{"formula": "shorted capacitor of polar (Pca21) Hf0.5Zr0.5O2 (001) on Ti-ended TiN(111) and under Ir(111)", "case": "8 cation planes thick, ordered alloy, rock-salt TiN and fcc Ir strained to fit the film, abrupt single-domain model, polarization counted from cubic fluorite, at the top electrode", "xc": "LDA on r²SCAN+rVV10 geometries", "remark": "the same calculation in r2SCAN+rVV10 missed its lab check; the top electrode is strained by up to 6.9%; includes any change in the interface's bonding", "n-type SBH difference between polarization states (away from minus toward the electrode) [eV]": -0.79}